crystal; symmetry; functional; remark; ΔHf [eV/atom]; measured
zinc-blende InSb; F-43m; GGA-PBE; -; -0.1; formation enthalpy = -30.5 kJ/mol (zincblende, 300 K)
PtPdGe2; #26; LAK; doubtful: it includes the strain energy of another functional's geometry; -0.3; -
rock-salt InN; Fm-3m; DFT-LDA; doubtful: it includes the strain energy of another functional's geometry; 0.0; InN (wurtzite, P63mc): formation enthalpy = -21 kJ/mol (298 K)
Zn2PI; #160; PBE+D3(BJ); -; -0.4; -